Computed values

Hf2ONCl2 in R3m was studied in r2SCAN meta-GGA, where its magnetic moment per atom equals 0.00 μ_B/atom.
Cs$_{2}$CuTe$_{4}$TlV in P2$_{1}$2$_{1}$2$_{1}$ was studied in r2SCAN meta-GGA (remark: the magnetic order is undecided), where its magnetic moment per atom equals 0.00 μ_B/atom.